{"formula": "zinc-blende GaP", "sg": "F-43m", "case": "Cd on Ga's site next to Cd on Ga's site, charge -1, spin 1/2, about C2v symmetry, nucleus: Ga with 4 P at 2.33 to 2.37 Å, 4.48 Å from the atom with the most spin, mean of 4 alike", "xc": "PBEsol on HSE06 geometries", "N↑ − N↓ in the atom's Voronoi cell [electrons]": 0.001}
{"formula": "hydroxylated wurtzite ZnO(0001) (5.6 bridging OH/nm²)", "case": "surface O atom (bonded to H and 2 Zn; accepting an H bond from O; 0.2 Å above the adsorbate-free surface's top heavy atom) beside intact adsorbed H2O, coverage 0.92 × 10¹⁴ cm⁻²", "xc": "r2SCAN ΔSCF on r2SCAN+rVV10 geometries", "remark": "the slab has an unscreened polarization field; a bond of the surface opens", "final-state term of ΔE_B(O 1s) relative to the substrate peak [eV]": 1.08}